{"formula": "Ho(10-10) contact on LiF(100)", "xc": "r2SCAN+rVV10 with HSE06 band edges", "remark": "this method failed a lab check: a barrier's change between two metals on one substrate; 4f levels left out", "n-SBH [eV]": 4.07, "p-SBH [eV]": 7.77}
{"formula": "zircon-type HfSiO4(100)–Co(0001) interface", "xc": "r2SCAN+rVV10 with HSE06 band edges", "n-SBH [eV]": 2.69}
{"formula": "P63/mmc Tm(0001) on 4H SiC(0001)A", "xc": "r2SCAN+rVV10 with HSE06 band edges", "remark": "this method failed a lab check: a barrier's change between two metals on one substrate; 4f levels left out", "n-SBH [eV]": 1.66, "p-SBH [eV]": 1.49}
{"formula": "FeCo(110) contact on SnO2(100)", "xc": "r2SCAN+rVV10 with HSE06 band edges", "remark": "this method failed a lab check: a barrier's change between two metals on one substrate", "n-SBH [eV]": -0.346, "p-SBH [eV]": 3.20}
{"formula": "NiGa contact to InGaAs2(110)", "xc": "r2SCAN with HSE06 band edges", "remark": "this method failed a lab check: a barrier's change between two contacts on one III–V crystal; this method failed a lab check: a barrier's change between two nitrides or other such compounds on Si or Ge", "n-SBH [eV]": -0.108, "p-SBH [eV]": 0.627}
{"formula": "I41/amd Sn(101) on R-3 MnTiO3(10-14)", "xc": "r2SCAN+rVV10 with HSE06 band edges", "remark": "this method failed a lab check: a barrier's change between two metals on one substrate", "n-SBH [eV]": 1.14, "p-SBH [eV]": 2.21}
{"formula": "IrGe contact to Ge(001)", "xc": "r2SCAN with HSE06 band edges", "n-SBH [eV]": 0.696, "p-SBH [eV]": -0.0432}
{"formula": "NiSi2(110) contact on AlSb(110)", "xc": "r2SCAN+rVV10 with HSE06 band edges", "remark": "this method failed a lab check: a barrier's change between two metals on one substrate", "n-SBH [eV]": 0.999, "p-SBH [eV]": 0.555}
{"formula": "hexagonal Co(0001) contact on InF3(0001)", "xc": "r2SCAN+rVV10 with HSE06 band edges", "remark": "this method failed a lab check: a barrier's change between two metals on one substrate", "n-SBH [eV]": 0.955, "p-SBH [eV]": 5.48}
{"formula": "Ti5Se4(100) contact on ZnSb2O6(101)", "xc": "r2SCAN+rVV10 with HSE06 band edges", "remark": "this method failed a lab check: a barrier's change between two metals on one substrate", "n-SBH [eV]": -0.207, "p-SBH [eV]": 3.02}
{"formula": "P42/mnm TaO2(110) on F-43m BAs(111)B, fit 2", "xc": "r2SCAN+rVV10 with HSE06 band edges", "remark": "this method failed a lab check: a barrier's change between two metals on one substrate", "n-SBH [eV]": 1.57, "p-SBH [eV]": 0.181}
{"formula": "Mo on GaP(001)", "lab value": "Mo on GaP: Schottky barrier for electrons = 1.13 eV (300 K, n-type)", "xc": "r2SCAN with HSE06 band edges", "remark": "this method failed a lab check: a barrier's change between two contacts on one III–V crystal; this method failed a lab check: a barrier's change between two nitrides or other such compounds on Si or Ge", "n-SBH [eV]": 1.22, "p-SBH [eV]": 1.01}
{"formula": "Pmmn CuTe(001) on R-3m CdCl2(0001)", "xc": "r2SCAN+rVV10 with HSE06 band edges", "remark": "this method failed a lab check: a barrier's change between two metals on one substrate", "n-SBH [eV]": 0.851, "p-SBH [eV]": 4.01}
{"formula": "Er contact to BAs(001)", "xc": "r2SCAN with HSE06 band edges", "remark": "this method failed a lab check: a barrier's change between two contacts on one III–V crystal; this method failed a lab check: a barrier's change between two nitrides or other such compounds on Si or Ge; 4f levels left out", "n-SBH [eV]": 1.05, "p-SBH [eV]": 0.707}
{"formula": "YSb(100) contact on SiGe(110)", "xc": "r2SCAN+rVV10 with HSE06 band edges", "remark": "this method failed a lab check: a barrier's change between two metals on one substrate", "n-SBH [eV]": 0.755, "p-SBH [eV]": 0.253}
{"formula": "Fm-3m Ca(100) on Fm-3m CaS(100), fit 2", "xc": "r2SCAN+rVV10 with HSE06 band edges", "remark": "this method failed a lab check: a barrier's change between two metals on one substrate", "n-SBH [eV]": 0.177, "p-SBH [eV]": 3.22}
{"formula": "Sr-terminated orthorhombic perovskite-type SrZrO3(010)–Zr(0001) interface", "xc": "r2SCAN+rVV10 with HSE06 band edges", "n-SBH [eV]": 0.712}
{"formula": "NiS(10-11) contact on BeO(11-20)", "xc": "r2SCAN+rVV10 with HSE06 band edges", "remark": "this method failed a lab check: a barrier's change between two metals on one substrate", "n-SBH [eV]": 6.14, "p-SBH [eV]": 3.45}
{"formula": "monolayer WSe2 on ZrN(100)", "xc": "r2SCAN+rVV10 with HSE06 band edges", "remark": "this method failed a lab check: a barrier's change between two contacts, against spectra", "n-SBH [eV]": 0.238, "p-SBH [eV]": 1.51}
{"formula": "Fm-3m Al(110) on R-3 Zn2SiO4(21-31)", "xc": "r2SCAN+rVV10 with HSE06 band edges", "remark": "this method failed a lab check: a barrier's change between two metals on one substrate", "n-SBH [eV]": 0.991, "p-SBH [eV]": 3.86}
{"formula": "In(101) contact on NiTiO3(0001)", "xc": "r2SCAN+rVV10 with HSE06 band edges", "remark": "this method failed a lab check: a barrier's change between two metals on one substrate", "n-SBH [eV]": 1.11, "p-SBH [eV]": 3.05}
{"formula": "amorphous P0.7Zr0.3O2.35 gate dielectric on 4H-SiC", "xc": "r2SCAN with hybrid band edges", "remark": "a learned potential made the glass; this method failed a lab check: barrier for electrons", "conduction band offset ΔE_c (positive if lower in 4H-SiC) [eV]": 2.92}
{"formula": "P6422 TaSi2(10-11) on P63mc AlN(10-10)", "xc": "r2SCAN+rVV10 with HSE06 band edges", "remark": "this method failed a lab check: a barrier's change between two metals on one substrate", "n-SBH [eV]": 2.73, "p-SBH [eV]": 2.92}
{"formula": "Ta4N5(001) contact on NaF(100), coincidence cell 2", "xc": "r2SCAN+rVV10 with HSE06 band edges", "remark": "this method failed a lab check: a barrier's change between two metals on one substrate", "n-SBH [eV]": 0.942, "p-SBH [eV]": 7.89}
{"formula": "IrO2(110)/ML HfSe2 junction", "xc": "r2SCAN+rVV10 with HSE06 band edges", "remark": "this method failed a lab check: a barrier's change between two contacts, against spectra", "n-SBH [eV]": 0.867, "p-SBH [eV]": 0.269}
{"formula": "monoclinic MoTe2(001) contact on NaCl(110)", "xc": "r2SCAN+rVV10 with HSE06 band edges", "remark": "this method failed a lab check: a barrier's change between two metals on one substrate", "n-SBH [eV]": 3.72, "p-SBH [eV]": 2.97}
{"formula": "scheelite-type SrMoO4(112)–Fe(110) interface", "xc": "r2SCAN+rVV10 with HSE06 band edges", "n-SBH [eV]": 0.711}
{"formula": "TiSe2/ML WSe2 junction", "xc": "r2SCAN+rVV10 with HSE06 band edges", "remark": "this method failed a lab check: a barrier's change between two contacts, against spectra", "n-SBH [eV]": 1.78, "p-SBH [eV]": -0.0335}
{"formula": "Nb5Se4(110) contact on BeSe(110)", "xc": "r2SCAN+rVV10 with HSE06 band edges", "remark": "this method failed a lab check: a barrier's change between two metals on one substrate", "n-SBH [eV]": 0.950, "p-SBH [eV]": 2.39}
{"formula": "Pm-3m CoGa(110) on P63/mmc WSe2(0001)", "xc": "r2SCAN+rVV10 with HSE06 band edges", "remark": "this method failed a lab check: a barrier's change between two metals on one substrate", "n-SBH [eV]": 0.597, "p-SBH [eV]": 0.818}
{"formula": "Pd on AlP(001)", "xc": "r2SCAN with HSE06 band edges", "remark": "this method failed a lab check: a barrier's change between two contacts on one III–V crystal; this method failed a lab check: a barrier's change between two nitrides or other such compounds on Si or Ge", "n-SBH [eV]": 0.867, "p-SBH [eV]": 1.39}
{"formula": "rhombohedral oxyfluoride-type YOF(0001)–Ti(0001) interface", "xc": "r2SCAN+rVV10 with HSE06 band edges", "n-SBH [eV]": 1.89}